compound, space group, theory, result
tetragonal SrPdPtAl2, P4/nmm, DFT-r2SCAN, ε1 at 633 nm -11; imaginary part of the dielectric constant at a wavelength of 633 nm 12
angelellite (Fe4O3(AsO4)2), -, r2SCAN+U, number of electrons in occupied 3d states per Fe atom 5.6; VBM-referenced center of mass of the occupied Fe 3d partial DOS -5.55 eV; number of electrons in occupied 4s states per As atom 0.5; VBM-referenced center of mass of the occupied As 4s partial DOS -9.44 eV; number of electrons in occupied 4p states per As atom 1.2; VBM-referenced center of mass of the occupied As 4p partial DOS -5.48 eV
NaLaTiO4, P4/nmm, r2SCAN with spin–orbit coupling, band gap Eg including spin-orbit coupling (r2SCAN) 3.02 eV
LiTlHg2S4, I-42m, r2SCAN+rVV10, stiffness matrix element C11 55.1 GPa; stiffness matrix element C12 43.3 GPa; stiffness matrix element C13 43.4 GPa; stiffness matrix element C33 60.1 GPa; stiffness matrix element C44 21.3 GPa; stiffness matrix element C66 20.7 GPa
rhombohedral Sc4RuIr2, R-3m, DFT-r2SCAN, electronic density of states at the Fermi level N(EF) 0.49 per eV per atom
orthorhombic BiMn2O2(AsO4), Pnma, r2SCAN+U, electron density-of-states effective mass 2.2 m₀; CB effective density of states at 300 K 8.1e+19 cm^-3; CB1–CB2 separation within the CBM spin channel 0.00 eV; hole effective mass mp* 2.5 m₀; density of states effective mass of holes 3.3 m₀; effective density of states in the valence band at 300 K 1.5e+20 cm^-3
rhombohedral NaAuF6, R-3, r2SCAN with spin–orbit coupling, magnitude of the valence-band spin splitting 0.00 meV; valence-band spin-splitting strength αv 0.00 eV Å; spin-orbit-induced spin splitting in the conduction band 0.00 meV; spin-splitting parameter α of the conduction band 0.00 eV Å
MgGaAlTe4, I-4, r2SCAN+rVV10, number of electrons in occupied 4s states per Ga atom 1.1; VBM-referenced center of mass of the occupied Ga 4s partial DOS -6.71 eV; number of electrons in occupied 4p states per Ga atom 1.9; number of electrons in occupied 3p states per Al atom 1.9; number of electrons in occupied 5s states per Te atom 1.7; VBM-referenced center of mass of the occupied Te 5s partial DOS -10.57 eV
tetragonal Rb2KCrF6, I4/m, DFT-HSE06, calculated direct band gap 5.84 eV
orthorhombic TlSrPS4, Pnma, r2SCAN+rVV10, phosphorus electric field gradient (Vzz) -0.32 ×10²¹ V/m²; phosphorus electric field gradient (EFG) asymmetry parameter 0.28
tetragonal La2MoO5, I4/m, r2SCAN+U, number of electrons in occupied 5d states per La atom 1.1; VBM-referenced center of mass of the occupied La 5d partial DOS -3.56 eV; number of electrons in occupied 4f states per La atom 0.2; VBM-referenced center of mass of the occupied La 4f partial DOS -2.47 eV; number of electrons in occupied 4d states per Mo atom 3.9; VBM-referenced center of mass of the occupied Mo 4d partial DOS -4.13 eV
orthorhombic Sr2Pt3Ge5, Ibam, DFT-r2SCAN, ε1 at 633 nm -3.3; imaginary part of the dielectric constant at a wavelength of 633 nm 16